Hg2Mg2STe3 (Pmmm); GGA-PBEsol; energy of formation -0.5 eV per atom